Crystal; Symmetry; Theory; Result; measured
InGa₂UBr₈; P2/m, no. 10; r²SCAN+rVV10; net magnetic moment 0.25 μB per atom; -
Hf₆NiP₂; P-62m, no. 189; r2SCAN meta-GGA; formation energy -0.82 eV per atom; -
Na6Ca3Mn(CO3)6F2; P1; r²SCAN+U; magnetisation 0.14 T; -
BaAg₂ThI₈; P-1, no. 2; r²SCAN+rVV10; formation energy -1.14 eV per atom; -
Ca₂MnAs₂; Ibam, no. 72; r2SCAN meta-GGA; bulk modulus 54 GPa; -
Ca2YSbO6; R-3; r²SCAN + SOC; "valence spin splitting 0.00 meV; valence spin splitting coefficient α 0.00 eV Å; conduction spin splitting 0.00 meV; conduction spin splitting coefficient α 0.00 eV Å"; -
TcH6F12; R-3; r²SCAN+rVV10; formation energy -1.84 eV per atom; -
Tl₂Hg₂PaI₆; C2/m, no. 12; r²SCAN+rVV10; volume 42.9 Å³ per atom; -
barium hexatitanate (BaTi₆O₁₃); P-1, no. 2; r2SCAN meta-GGA; "gap slope with pressure -0.9 meV/GPa; theoretical gap slope with log volume 0.12 eV; theoretical least direct gap slope with log volume 0.14 eV; hydrostatic bulk modulus 136 GPa"; -
KSnF₅; C2/c, no. 15; HSE06 hybrid DFT; "theoretical least direct gap 7.21 eV; theoretical band gap with spin-orbit coupling 7.21 eV; theoretical least direct gap with spin-orbit coupling 7.21 eV"; -
CsTl₂CeBr₆; P2₁/c, no. 14; r²SCAN+U; net magnetic moment 0.10 μB per atom; -
Ta₅W₄Ir; P4/mmm, no. 123; r2SCAN meta-GGA; "plasma frequency 5.03 eV; rms Fermi velocity 5.57 ×10⁵ m/s; resistivity times mean free path 12.3 ×10⁻¹⁶ Ω m²; lowest plasma frequency 4.26 eV; highest plasma frequency 5.37 eV; resistivity times mean free path along best axis 10.7 ×10⁻¹⁶ Ω m²"; -
PbIn₂Br₄; C2/m, no. 12; r²SCAN+rVV10; "hole mass (at 4° from [101]) 0.20 m_e; hole mass (at 15° from [10−1]) 0.38 m_e; hole mass (along b) 0.49 m_e"; -
Ca₃LaZn₄; P4/mmm, no. 123; r2SCAN meta-GGA; "plasma frequency 3.83 eV; rms Fermi velocity 5.37 ×10⁵ m/s; resistivity times mean free path 19.2 ×10⁻¹⁶ Ω m²; lowest plasma frequency 3.32 eV; highest plasma frequency 4.06 eV; resistivity times mean free path along best axis 17.9 ×10⁻¹⁶ Ω m²"; -
Sr₄Y₂Cu₄Fe₂O₁₅; Fmmm, no. 69; HSE06 hybrid DFT; "sizes of the largest moments within atomic spheres (Fe) 3.20 μB; sizes of the largest moments within atomic spheres (Cu) 0.69 μB"; -
MgAu₂Zn₅; Immm, no. 71; r2SCAN meta-GGA; formation energy -0.16 eV per atom; -
Y₅Al₂Sb₂; Cmce, no. 64; r²SCAN+rVV10; "plasma frequency 1.28 eV; rms Fermi velocity 2.09 ×10⁵ m/s; resistivity times mean free path 69.4 ×10⁻¹⁶ Ω m²; lowest plasma frequency 1.04 eV; highest plasma frequency 1.48 eV; resistivity times mean free path along best axis 52.0 ×10⁻¹⁶ Ω m²"; -
Pb₂Cl₃F; C2/m, no. 12; r²SCAN+rVV10; formation energy -1.68 eV per atom; -
LiSr₂CoN₂; P4₂/mnm, no. 136; r2SCAN meta-GGA; "other spins edge below the valence band top 0.15 eV; other spins edge above the conduction band bottom 0.12 eV"; -
K2TiGeS5; Cmc21; r²SCAN + SOC; "valence spin splitting 0.00 meV; conduction spin splitting 1 meV"; -
lead(II) oxide (PbO); Pmn2₁, no. 31; r2SCAN meta-GGA; r2SCAN gap without the coupling 2.12 eV; PbO (α, P4/nmm): band gap = 1.96 eV (direct)
Cs2BeVS4; Fddd; r²SCAN+rVV10; highest NQR line (S) 1.92 MHz; -
Zn₆Al; P4/nbm, no. 125; r2SCAN meta-GGA; "interband ε2 (0.5 eV) 133; interband ε2 (0.75 eV) 95; interband ε2 (1 eV) 114; interband ε2 (1.25 eV) 84; interband ε2 (1.5 eV) 50; interband ε2 (2 eV) 23"; -
NaZn₄P₃; R-3m, no. 166; r2SCAN meta-GGA; "electrons per atom (filled shells, Zn 3d) 10; band centre from the valence band top (filled shells, Zn 3d) -7.45 eV; electrons per atom (filled shells, P 3p) 4.8; band centre from the valence band top (filled shells, P 3p) -3.02 eV"; -
CmPN₃; P2₁, no. 4; r2SCAN meta-GGA; "mean Bader charge (Cm) 2.09 e; mean Bader charge (P) 3.56 e; mean Bader charge (N) -1.88 e"; -
TiV₂Ir; Ama2, no. 40; r2SCAN meta-GGA; "states at Fermi level with spin-orbit coupling 0.74 per eV per atom; cohesive energy with spin-orbit coupling 5.66 eV/atom"; -
Sr2NiRhSn4; Amm2; r2SCAN meta-GGA; states at the Fermi level 0.40 per eV per atom; -
LiGaZrCl₆; P-31c, no. 163; r²SCAN+rVV10; "mean Bader basin volume (Li) 3.6 Å³; mean Bader basin volume (Ga) 22.8 Å³; mean Bader basin volume (Zr) 11.7 Å³; mean Bader basin volume (Cl) 31.6 Å³"; -
K₂Rh₂NpSe₆; C2/m, no. 12; r²SCAN+rVV10; formation energy -1.10 eV per atom; -
Ba₅In₂As₆; Pbam, no. 55; r²SCAN+rVV10 shifted to the HSE06 gap; "theoretical onset above band gap 0.57 eV; onset of direct absorption at 10 per μm 1.79 eV; direct absorption at 589 nm 23 per μm; efficiency of an ideal solar cell 0.5 μm thick by direct absorption 13.1 %"; -
Rb2BaFeO4; I-4; r²SCAN+U; volume 19.7 Å³ per atom; -
Ba₄CaMn₂O₉; P321, no. 150; r²SCAN+U; "electron mass (in the ab plane) 14 m_e; electron mass (along c) 9.3 m_e"; -